Computed values

yttrium nickel germanide Y4Ni3Ge (No. 25) | r2SCAN, from the Fermi surface | average plasma frequency 2.91 eV
hexagonal PuAl3 (P63/mmc) | r2SCAN, from the Fermi surface | average plasma frequency 1.36 eV
intermetallic Ti2Rh (No. 139) | r2SCAN, from the Fermi surface | average plasma frequency 3.98 eV
lanthanum scandium silicide La2ScSi2 (No. 127) | r2SCAN, from the Fermi surface | average plasma frequency 2.37 eV
intermetallic Tb2Ni2Al (No. 65) | r2SCAN, from the Fermi surface | average plasma frequency 4.46 eV
Ca2Rh12Ge7 (P-6) | r2SCAN, from the Fermi surface | average plasma frequency 1.98 eV
W2CuAl5 (P-4m2) | r2SCAN, from the Fermi surface | average plasma frequency 1.04 eV
intermetallic Ta4W (No. 87) | r2SCAN, from the Fermi surface | average plasma frequency 6.48 eV
tantalum aluminum carbide Ta3AlC (No. 63) | r2SCAN, from the Fermi surface | average plasma frequency 3.61 eV
gadolinium palladium aluminum silicide Gd2PdAl6Si4 (No. 166) | r2SCAN, from the Fermi surface | average plasma frequency 3.76 eV
B2 FeCo | r2SCAN, from the Fermi surface | average plasma frequency 7.20 eV
dinickel silicide (No. 189) | r2SCAN, from the Fermi surface | average plasma frequency 4.02 eV [measured: Ni2Si (Pnma): plasma energy = 2.4 eV (optical)]
AuCu3-type UIr3 | r2SCAN, from the Fermi surface | average plasma frequency 4.48 eV
intermetallic Fe2Co5 (No. 12) | r2SCAN, from the Fermi surface | average plasma frequency 7.10 eV
intermetallic Ta2Al3 (No. 12) | r2SCAN, from the Fermi surface | average plasma frequency 4.07 eV
intermetallic PtAl5 (No. 140) | r2SCAN, from the Fermi surface | average plasma frequency 4.05 eV
erbium gold aluminum silicide ErAuAl4Si2 (No. 166) | r2SCAN, from the Fermi surface | average plasma frequency 4.33 eV
FeCo4Al (P3m1) | r2SCAN, from the Fermi surface | average plasma frequency 6.21 eV
Hf2Co2Ga (P4/mbm) | r2SCAN, from the Fermi surface | average plasma frequency 2.90 eV
intermetallic NbRh (No. 123) | r2SCAN, from the Fermi surface | average plasma frequency 7.68 eV
intermetallic SrNiAl4 (No. 51) | r2SCAN, from the Fermi surface | average plasma frequency 3.29 eV
Co2CrAl (Fm-3m) | r2SCAN, from the Fermi surface | average plasma frequency 2.87 eV
intermetallic Nb2Be17 (No. 166) | r2SCAN, from the Fermi surface | average plasma frequency 4.44 eV
quaternary Heusler MnCoRhSn (F-43m) | r2SCAN, from the Fermi surface | average plasma frequency 5.26 eV